First-principles data

Co1 W1(10-10) slab (R-3m, No. 166), 3.9 Å thick layer by GGA-PBEsol → vacuum work function 4.67 eV
Cu2 In1 Sn1(100) slab (Pmmn, No. 59), 8.1 Å thick layer by r2SCAN+D3(BJ) → vacuum work function 4.50 eV
Mg2 Ni1 Y1(001) slab (Cmcm, No. 63), 12.3 Å thick layer by r2SCAN+rVV10 → vacuum work function 3.31 eV
Ir3 V1(0001) slab (P6_3/mmc, No. 194), 6.5 Å thick layer by BLYP → vacuum work function 4.78 eV
CrN (I4/m), (100) surface, 11.2 Å film by GGA-PBEsol → vacuum work function 4.48 eV
YAlSi2 (P-3m1), (10-11) surface, 16.9 Å film by MS1 → vacuum work function 4.25 eV
Co3 Si1 Ta2(10-10) slab (P6_3/mmc, No. 194), 12.5 Å thick layer by HISS → vacuum work function 4.66 eV
Au3 Hf2(100) slab (P4/nmm, No. 129), 5.3 Å thick layer by TM → vacuum work function 4.12 eV
La1 Rh2 Zn5(010) slab (Immm, No. 71), 11.2 Å thick layer by r²SCAN → vacuum work function 3.99 eV
Au3 Cu2 Zn3(10-10) slab (P-62m, No. 189), 18.1 Å thick layer by HSE (remark: doubtful: the k-mesh, or the interpolation on it, may be too coarse) → vacuum work function 4.29 eV
Ca1 In1 Mg1(001) slab (P4/nmm, No. 129), 16.4 Å thick layer by mBEEF → vacuum work function 3.01 eV
Heusler HfPd2Sn(110) slab (Fm-3m, No. 225), 11.5 Å thick layer by r2SCAN+SOC → vacuum work function 4.35 eV
Co2 Si1 Zn1(110) slab (P4/mmm, No. 123), 15.2 Å thick layer by optPBE-vdW → vacuum work function 5.01 eV
Ag4CuIn (Amm2), (010) surface, 7.4 Å film by r²SCAN → vacuum work function 4.09 eV
Ba1 Ca1 Pt1(100) slab (P4/nmm, No. 129), 7.1 Å thick layer by HSE03 → vacuum work function 2.59 eV
Mo2 Nb3 W1, slab cut parallel to the (001) plane, film thickness ~14 Å, {110}-oriented with respect to the parent cubic axes, Si in place of the outermost Mo by GGA-PBEsol → vacuum work function 4.41 eV
Hf2 S3 Ta1 Te3, nanosheet by r2SCAN+D3(BJ) (remark: doubtful) → vacuum work function 4.67 eV
GdB2, (11-20) film, about 8 Å thick by HSE → vacuum work function 2.84 eV
Al5 Ni2 Ta1 Ti2(100) slab (P4/mbm, No. 127), 17.2 Å thick layer by HSE → vacuum work function 4.08 eV
Ag2 Al2 La1(100) slab (P4/nmm, No. 129), 11.0 Å thick layer by HSEsol → vacuum work function 3.80 eV
Nb1 Si1 V1(001) slab (Pnma, No. 62), 11.8 Å thick layer by r²SCAN → vacuum work function 4.19 eV
C12 Li1 (P6/mmm, No. 191), nanosheet, 2 layers thick by r2SCAN+D3(BJ) (remark: doubtful) → vacuum work function 3.32 eV
Mo1 Re1 S3 Te1 (Pm, No. 6), nanosheet, number of layers: 1 by r²SCAN (remark: doubtful) → vacuum work function 3.90 eV
Ag1 Au2 Rh1 Sc4(10-10) slab (R-3m, No. 166), 6.8 Å thick layer by r2SCAN+SOC → vacuum work function 3.45 eV
Al1 Hf1 Rh1(010) slab (Pnma, No. 62), 8.5 Å thick layer by rev-vdW-DF2 → vacuum work function 4.67 eV
Ti5 W1 Zn2(100) slab (I4/mmm, No. 139), 11.3 Å thick layer by HSE → vacuum work function 4.39 eV
Mg1 Pd4 Sn2 Y1(10-10) slab (R-3m, No. 166), 6.7 Å thick layer by GGA-PBEsol → vacuum work function 3.88 eV
Mo2 Ni1 Ru3(11-20) slab (P3m1, No. 156), 8.1 Å thick layer by r²SCAN → vacuum work function 4.21 eV
Au3 Cu2 Ge1(110) slab (P4/mmm, No. 123), 8.8 Å thick layer by SCAN+rVV10 → vacuum work function 5.11 eV
Al8 Ru1(101) slab (I4/mmm, No. 139), 14.2 Å thick layer by DFT-LDA → vacuum work function 4.35 eV
Ag2 Ga1 Sn1 Sr1(010) slab (Imm2, No. 44), 9.0 Å thick layer by vdW-DF3-opt2 → vacuum work function 3.91 eV
In1 Zr3, slab cut parallel to the (0001) plane, with a thickness of about 10 Å by HISS → vacuum work function 4.10 eV